Calculated properties

Sc4SnSbTe2 in P2/m, Br substituting for Te (site 1 of 2), 25% Br | HSE | D(E) averaged from about 0.4 eV below to about 0.4 eV above E_F 0.360 states/eV per atom
Cr3Si-type V₃Ni | r2SCAN+SOC | D(E) averaged from about 0.4 eV below to about 0.4 eV above E_F 1.280 states/eV per atom